Calculations on orthorhombic PtAgCuAl (No. 47) (+2% biaxial strain parallel to (001)) with PBEsol yield a longest Ag bond length in the first coordination shell of 2.808 Å. With r2SCAN, we obtain for orthorhombic Ag6ZnSn (No. 25) (under 10 GPa) a longest Ag bond length in the first coordination shell of 2.956 Å and a ΔV/V_0 of -7.951 %. With r2SCAN, we obtain for orthorhombic Ag11CuSn4 (No. 42) (-3% biaxial strain parallel to (010)) a longest Ag bond length in the first coordination shell of 3.169 Å and an out-of-plane strain ε_⊥ for the (010) orientation of 3.998 %. With r2SCAN, we obtain for orthorhombic Ag2Nb3S6Te (No. 38) (-3% biaxial strain parallel to (001)) a longest Ag bond length in the first coordination shell of 2.470 Å and an out-of-plane strain ε_⊥ for the (001) orientation of 1.978 %. Calculations on Ag3AsS3 (C2/c) (-2% uniaxial strain along [001]) with r2SCAN yield a longest Ag bond length in the first coordination shell of 2.585 Å and an average Poisson strain of 0.742 %.